Simulation summary

crystal & symmetry & system & functional & remark & result \\
\hline
AgCu$_{2}$SbS$_{4}$ & I$\bar{4}$2m & - & r2SCAN & without scattering by electrons & a-axis lattice thermal conductivity at 300 K (r2SCAN, phonon BTE) 1.65 W/(m·K); lattice thermal conductivity along the b axis at 300 K (BTE, r2SCAN) 1.65 W/(m·K); r2SCAN BTE lattice thermal conductivity along c at 300 K 1.27 W/(m·K); isotopically pure average lattice thermal conductivity at 300 K (r2SCAN, BTE) 1.53 W/(m·K); maximum directional lattice thermal conductivity at 300 K from the Boltzmann transport equation with r2SCAN 1.65 W/(m·K) \\
Fe$_{5}$Ga$_{2}$Si & R$\bar{3}$m & double counting: fixed, bands: r2scan, kelvin: 600 & r²SCAN+DMFT at 600 K with a fixed double counting & - & sensitivity of the electrical resistivity to a factor-of-ten decrease in the assumed scattering rate 44 %; κ$_{e}$(600 K) from paramagnetic DMFT 8.5 W/(m·K) \\
LuCu$_{6}$O$_{8}$I & Fm$\bar{3}$m & - & r²SCAN+U & - & average volume per atom 12.3 Å³ per atom \\
(CH3NH3)2HgCl4 & Cmce & - & HSE06+D3 & - & calculated electronic band gap 3.36 eV \\
Y$_{2}$Ni$_{4}$AlSi$_{3}$ & P$\bar{4}$m2 & (103)-oriented surface, NM calculation & r2SCAN & - & surface formation energy 1.75 J m-2 \\
Hf$_{2}$Mn & Fd$\bar{3}$m & - & r2SCAN & - & incompressibility 99 GPa \\
In3AlO6 & R3 & temperature: 300, mass of: In, mass: 27.0 & Boltzmann equation in r²SCAN, with In's mass set to 27 & - & average lattice thermal conductivity at 300 K (BTE, r2SCAN) with the atomic mass of one element changed 14.52 W/(m·K); r2SCAN Boltzmann-transport lattice thermal conductivity κ$_{l}$ along the best-conducting direction at 300 K after mass substitution on one element 15.03 W/(m·K); smallest principal component of the lattice thermal conductivity tensor at 300 K from the Boltzmann transport equation with r²SCAN and a modified mass for one element 13.50 W/(m·K); lattice thermal conductivity anisotropy κ$_{max}$/κ$_{min}$ at 300 K with one element's mass changed (BTE, r2SCAN) 1.11; mean phonon thermal conductivity of the isotopically pure crystal at 300 K from the Boltzmann transport equation in r2SCAN, with the mass of one element altered 14.53 W/(m·K); average frequency-normalised phonon broadening at 300 K from Boltzmann transport in r2SCAN with a modified mass for one element 1.35 % \\
Ag$_{2}$CdSiSe$_{4}$ & I$\bar{4}$2m & - & Boltzmann equation in r²SCAN & - & mean fractional phonon linewidth at T = 300 K from r²SCAN Boltzmann transport calculations 8.36 % \\
GaV3O8 & Cm & - & r²SCAN+U & - & theoretical density 4.26 g/cm^3; energy above the lowest-energy combination of other phases 32 meV atom⁻¹ \\
Al$_{2}$SbP & I$\bar{4}$2d & - & strained cells' levels (r²SCAN, without spin-orbit coupling) & - & conduction-band deformation potential 2.7 eV \\
CaTi(BO$_{3}$)$_{2}$ & R$\bar{3}$ & - & HSE06 & - & calculated smallest valence-to-conduction band separation at the same k-point 4.97 eV; theoretical density 3.26 g/cm^3; energy above the lowest-energy combination of other phases 16 meV atom⁻¹ \\
Zr6N5 & C2/m & - & r2SCAN & - & average interband ε$_{2}$ from 800 to 2500 nm 46.0; volume-normalized absorption cross-section of a small spherical particle in water, averaged over λ = 700–1350 nm 3.7 μm² per μm³; volume-normalized absorption cross-section of a small spherical particle in water, averaged over λ = 400–700 nm 21.3 μm² per μm³ \\
MgNi$_{2}$O$_{3}$ & Immm & - & r2SCAN & - & G 113 GPa; Young's modulus 286 GPa \\
SmMnSbO & P4/nmm & - & HSE06 & 4f levels left out & calculated smallest valence-to-conduction band separation at the same k-point 1.45 eV \\
Sc3MgCu4 & P4/mmm & - & r2SCAN & - & ΔE$_{f}$ -0.22 eV/atom \\
LiAcBi & P-6m2 & - & G0W0 from r²SCAN & - & inelastic lifetime τ of 2 eV electrons in the G0W0 approximation 8.8 fs; electron IMFP at 2 eV (G0W0) 4.7 nm; electron IMFP at 5 eV (G0W0) 0.8 nm; τ$_{h}$ at 2 eV (G₀W₀) 14.5 fs; hole λ$_{inel}$ (2 eV, G₀W₀) 4.2 nm \\
Zr$_{5}$AgSb$_{3}$ & P6$_{3}$/mcm & - & r2SCAN & - & incompressibility 121 GPa \\
CaGaGeH & P3m1 & - & r²SCAN+rVV10 & - & net magnetization 0.00 μB/atom \\
MnSb3 & Im-3 & - & r2SCAN & - & theoretical density 6.26 g/cm^3; energy above the lowest-energy combination of other phases 55 meV atom⁻¹; cohesive energy E$_{c}$ 2.78 eV/atom; total DOS at the Fermi energy 0.36 per eV per atom \\
MgZnTeS & R3m & - & AMSET without the carriers' screening of phonons (r²SCAN's bands fitted to HSE06's, with spin-orbit coupling) & - & relative contribution of polar optical phonons to hole scattering in the pure crystal at 600 K 93 %; thermoelectric power factor (PF) anisotropy ratio, best/worst axis, with hole doping optimized for the best axis (AMSET, T = 600 K) 205.5; AMSET best-axis power factor S²σ at optimal hole doping at 600 K 10.8 μW/(cm K²); electrical conductivity σ computed with AMSET for 10¹⁹ cm⁻³ hole doping at 600 K 40 S/cm; μ$_{h}$ (p = 10¹⁹ cm⁻³, 600 K, AMSET) 25 cm² V⁻¹ s⁻¹ \\
Cu$_{8}$Ga & I4/mmm & - & r2SCAN & - & incompressibility 157 GPa \\
Ca$_{2}$ScTaO$_{6}$ & P2$_{1}$/c & - & r2SCAN & - & G 98 GPa; Young's modulus 247 GPa \\
CrIr$_{3}$ & P$\bar{6}$m2 & - & r²SCAN, with independent particles & - & film extinction coefficient at 193 nm 2.36; n$_{film}$(193 nm) 1.05; thickness for OD 3 at 193 nm 47 nm \\
Ni4SiB & P21/m & - & r2SCAN & - & incompressibility 228 GPa \\